Simulation summary

Formula & Functional & Remark & Segregation energy from the energetically most favorable site in bulk copper (negative if exothermic) [eV] \\
\hline
Co diffusion along the Σ9 (221)[1-10] symmetric tilt grain boundary in fcc Cu & RPBE & the same calculation in r2SCAN missed its lab check & -0.01 \\